Cu₂InAlO₄ (space group P3̄m1, no. 164) was studied in PBEsol, where its electron effective mass m* equals 0.54 m₀.

BaMnSb2 (space group I4/mmm) (+1% biaxial strain in the (001) plane, other dimensions held) was studied in PBE, where its magnetic moment equals 0.00 μ_B/atom.